Computed values

Within HSE12s, AgBiSr₂(110) surface [Fm3̄m, No. 225] (thickness t = 14.0 Å) is found to have a work function of 2.95 eV.
Within BEEF-vdW, Ag₄Al₇(001) surface [C2/m, No. 12] (thickness t = 6.6 Å) is found to have a work function of 4.30 eV.
Al₅AuRu₄(110) surface [P4/mmm, No. 123] (thickness t = 8.6 Å) was studied in MS-B86bl, where its work function equals 4.67 eV.
Within r2SCAN, a (110) film of AgNi₂Si (ca. 8 Å thick, in the ordered crystal's own setting) is found to have a work function of 4.54 eV.
AlGaTi(001) surface [I4₁/amd, No. 141] (thickness t = 12.0 Å) was studied in HSE06, where its work function equals 4.22 eV.
Within HISS, Heusler GdInPd₂(110) surface (thickness t = 4.8 Å) is found to have a work function of 3.05 eV.
Within r2SCAN, ordered LaIn₀.₂₅Ga₀.₇₅(112̄0) surface [R3̄m, No. 166] (thickness t = 13.3 Å) (remark: doubtful: the cell's symmetry or starting geometry may have kept it from a lower structure) is found to have a work function of 3.07 eV.
The (100) surface of Sc3Zn7Ga2 [C2/m] (4.2 Å film) was studied in PBEsol, where its work function equals 3.95 eV.
Within HSE06, Ni₃V(101̄0) surface [P6₃/mmc, No. 194] (thickness t = 8.5 Å) is found to have a work function of 4.84 eV.
Within r²SCAN+SOC, PdRh₃(110) surface [P4/mmm, No. 123] (thickness t = 5.7 Å) is found to have a work function of 4.95 eV.
Within optB86b-vdW, a (110) film of ScPt2In (about 7 Å thick, with Sn for the outermost In) (remark: doubtful) is found to have a work function of 4.39 eV.
Within PBEsol, the (11-20) surface of In4PAs3 [R-3m] (9.9 Å film) is found to have a work function of 4.61 eV.